{"formula": "AgZn2GaSe4", "sg": "Pm", "case": "Br substituting for Se (next to 1 Ga and 3 Zn), 1 in 16", "xc": "mBEEF", "remark": "doubtful: it includes the strain energy of another functional's geometry", "substitution energy E_sub [eV]": 0.88}
{"formula": "La2Pd3AgGe4", "sg": "C222", "case": "Ga substituting for Ge (site 1 of 3), 1 in 12", "xc": "r²SCAN", "substitution energy E_sub [eV]": -0.17}
{"formula": "alpha-As2Se3", "case": "lead on the arsenic site (site 2 of 2), sublattice concentration 1/16", "xc": "LDA", "remark": "doubtful: it relaxed to a cell whose proportions differ from the given one's by over 8%", "substitution energy E_sub [eV]": -0.18}
{"formula": "monoclinic Cd4HgS3Te2", "sg": "Cm, No. 8", "case": "selenium on the tellurium site (next to 2 Cd and 2 Hg), sublattice concentration 1/6", "xc": "HSE06", "remark": "doubtful: it includes the strain energy of another functional's geometry", "substitution energy E_sub [eV]": -0.29}
{"formula": "CsCl-type RuSi", "case": "tungsten on the silicon site, sublattice concentration 1/16", "xc": "r²SCAN", "substitution energy E_sub [eV]": 3.01}
{"formula": "cubic BaIrP", "sg": "P213, No. 198", "case": "boron on the phosphorus site, sublattice concentration 1/8", "xc": "PET-OMat-S (machine-learned potential)", "substitution energy E_sub [eV]": 2.36}
{"formula": "tetragonal Bi2O2Te", "sg": "I4/mmm, No. 139", "case": "antimony on the tellurium site, sublattice concentration 1/5", "xc": "SCAN+rVV10", "remark": "doubtful: it includes the strain energy of another functional's geometry", "substitution energy E_sub [eV]": 1.46}
{"formula": "tetragonal Ni5InSe", "sg": "P4/mmm, No. 123", "case": "iodine on the selenium site, sublattice concentration 1/4", "xc": "r²SCAN", "substitution energy E_sub [eV]": 2.20}
{"formula": "tetragonal Cs2PdH2", "sg": "I4/mmm, No. 139", "case": "strontium on the cesium site, sublattice concentration 1/10", "xc": "PBEsol", "substitution energy E_sub [eV]": -0.47}
{"formula": "La2Pd4AuSb3", "sg": "C222", "case": "Pt substituting for Pd (site 2 of 3), 1 in 12", "xc": "LDA", "remark": "doubtful: it includes the strain energy of another functional's geometry", "substitution energy E_sub [eV]": 0.11}
{"formula": "delafossite CuAlO2", "sg": "R-3m, No. 166", "case": "titanium on the aluminum site, sublattice concentration 1/16", "xc": "HSE06", "remark": "doubtful: it includes the strain energy of another functional's geometry", "substitution energy E_sub [eV]": 0.65}
{"formula": "double perovskite Sr2AlTaO6", "sg": "Fm-3m", "case": "Na substituting for Sr, 1 in 8", "xc": "SevenNet-l3i5 (machine-learned potential)", "substitution energy E_sub [eV]": 3.97}
{"formula": "ramsdellite-type TiO2", "case": "lutetium on the titanium site, sublattice concentration 1/8", "xc": "HSE06", "substitution energy E_sub [eV]": 2.05}
{"formula": "trigonal Ag6Mo2O7F3Cl", "sg": "P3m1, No. 156", "case": "nitrogen on the oxygen site (site 2 of 3), sublattice concentration 1/14", "xc": "r2SCAN+rVV10", "remark": "doubtful: it includes the strain energy of another functional's geometry", "substitution energy E_sub [eV]": 4.05}
{"formula": "Rh2O3(II)-type Al2O3", "case": "iridium on the aluminum site, sublattice concentration 1/16", "xc": "r²SCAN", "substitution energy E_sub [eV]": 7.40}
{"formula": "Sr3Al3Ge2SbO14", "sg": "P321", "case": "Na substituting for Sr, 1 in 6", "xc": "PBEsol", "substitution energy E_sub [eV]": 5.45}